Calculated properties

Compound, Case, Method, Remark, Result
"amorphous Si3N4, surface groups: 4.3 NH2/nm² + 4.3 NH/nm²", "reaction Mo(CO)6 → MoC6O6(NH2)* (in which the surface's Si-N bond parts, with what it took from the surface in brackets) at a full inhibitor layer of butanal (bound by butanal → C4H8O*; 0.9 per nm²), simulation cell cross-section 1.16 nm²", optB88-vdW//r2SCAN+rVV10, "not checked against measurements; from a constrained structure, not a true saddle; its edge-sharing tetrahedra may be unusually reactive; one patch of a glass that a learned potential made; the slab has a lower form", "transition-state energy (relative to the separated reactants) 0.72 eV; activation barrier (from the adsorbed state) 1.47 eV; shift of the transition-state energy by the inhibitor (inhibited less uninhibited surface, each at its best site) -0.18 eV"
fcc silver, -, GGA-PBEsol, not checked against measurements, Fermi surface area summed over both spins 36.6 Å⁻²; mean Fermi velocity 14.4 ×10⁵ m/s; density of states at the Fermi level 0.263 states/(eV atom)
non-crystalline InGaZnO4 formed by cooling at 3 kelvin per picosecond, "In atom (bonded to 4 O; to 5 O without the defect; 2.27 Å from the defect) at an O vacancy (charge +2; the missing O was bonded to 2 In, 1 Ga and 1 Zn; nearest metals In at 2.3 Å, Zn at 2.4 Å, In at 2.4 Å, Ga at 2.7 Å and Zn at 3.2 Å)", r²SCAN, "such values missed their lab check, which had only other elements; a learned potential made the glass", quadrupole coupling C_Q of ¹¹⁵In 373 MHz; field-gradient asymmetry η 0.34
solute Zn at a Σ = 3 (110) twist boundary in BCC Mo, "replacing Mo at the most open boundary site, coverage of one solute atom per 0.84 nm²", r²SCAN, this method missed its lab check, segregation energy from a substitutional site in bulk Mo (negative if bound) 0.08 eV
Ruddlesden-Popper Sr2TiO4 with 1 Pb for Sr in 4 formula units, "stress-free, space group Cm, the ideal Ruddlesden-Popper cell's axes a ≤ b", GGA-PBEsol, not checked against measurements, lattice constant a 3.874 Å; lattice constant b 3.881 Å; lattice constant c 12.543 Å; volume per formula unit 94.28 Å³; mean bond angle at the anions that join octahedra 177.9 degrees; largest deviation of a cell angle from 90° 0.5 degrees
amorphous In-Zn-O with In:Zn = 1:1, "O atom (neighbours Zn at 1.92 Å (which has 4 O), Zn at 2.09 Å (4 O), In at 2.25 Å (6 O), In at 2.36 Å (6 O)), non-defective cell, melt-quench realization 1, spectrum broadened by 1 eV, photon energies calibrated using the experimental ZnO peak", LAK with a full core hole on r2SCAN geometries, not checked against measurements; a learned potential made the glass, peak cross-section of the O K-edge absorption (1st of 3 peaks) 1.04 Mb; peak cross-section of the O K-edge absorption (2nd of 3 peaks) 0.72 Mb; peak cross-section of the O K-edge absorption (3rd of 3 peaks) 0.38 Mb
3-layer stack of BN in Ab Bc Ab stacking, "stacking listed bottom to top, anions in uppercase, symmetric dual-gate doping, electronic temperature 300 K, fixed atomic positions, step = top minus bottom vacuum potential, both extrapolated to the midplane between the outermost atoms", LDA, the same calculation in r2SCAN+rVV10 missed its lab check, electrostatic potential step with 3×10¹³ holes per cm² 0.0 mV; electrostatic potential step with 1×10¹³ holes per cm² 0.0 mV; electrostatic potential step with 0.3×10¹³ holes per cm² 0.0 mV; electrostatic potential step with no carriers 0.0 mV
H3PO4-promoted Si–N hydrolysis of SiH2(NH2)-NHSiH3 (H-rich nitride/polysilazane cluster model) in water, "1 M etchant, 3 more waters treated explicitly, associative channel", ωB97M-V/C-PCM//B3LYP-D4, this method missed its lab check, "Gibbs energy of the third intermediate relative to the separated reactants (adduct, 25 °C) -15.9 kJ/mol; Gibbs energy of the fourth intermediate relative to the separated reactants (adduct, 25 °C) -27.6 kJ/mol; Gibbs energy of the fifth transition state relative to the separated reactants (Si-O breaks, 25 °C) -3.4 kJ/mol; Gibbs energy of the fifth intermediate relative to the separated reactants (adduct, 25 °C) -24.5 kJ/mol; Gibbs energy of the product complex relative to the separated reactants (25 °C) -39.2 kJ/mol"
bare (110) face of RuAl, "intact adsorbed iPrOH, adsorbate coverage of 1.00 per nm²", r2SCAN on r2SCAN+rVV10 geometries, -, work function with the adsorbate 3.74 eV
pristine W(110), "C atom (bonded to 2 H, O and C) of intact adsorbed EtOH, adsorbate coverage of 0.88 per nm²", RPBE ΔSCF on r2SCAN+rVV10 geometries, "its lab check passed, but had no case like this", "core-level C 1s binding energy (from the Fermi level, calibrated to one measured line) 286.73 eV"
bond scission of adsorbed SiH3SiHSiH3 that gives SiH3SiH* and SiH3* on Si-terminated WSi2(112) with the tetragonal crystal structure, -, harmonic transition-state theory on rev-vdW-DF2, "this method missed its lab check on barriers; no saddle, as the path falls straight to the products", "log10 of the forward rate constant in s⁻¹ (200 °C) 8.1; log10 of the forward rate constant in s⁻¹ (300 °C) 8.8; log10 of the forward rate constant in s⁻¹ (400 °C) 9.2; log10 of the backward rate constant in s⁻¹ (300 °C, per site at unit coverages) 4.1"
NO-covered Al-terminated Al3Ta(110), cell cross-section 1.4 nm^2, rev-vdW-DF2, at best metastable in rev-vdW-DF2, work function (2.9 per nm²) 4.96 eV